Calculated properties

[r2SCAN+rVV10] SnP2O6F2 in No. 147: average second-order on-site IFC of Sn atoms = 477 N/m, average second-order on-site IFC of P atoms = 1082 N/m, average second-order on-site IFC of O atoms = 389 N/m, average second-order on-site IFC of F atoms = 258 N/m
[r2SCAN+rVV10 and PBEsol+U] MnPSe3 in No. 148: position of the strongest infrared absorption band = 435 1/cm, absolute infrared intensity of the most intense band = 559 km/mol, total integrated IR intensity = 1007 km/mol, highest LO frequency of the IR-active modes = 451 1/cm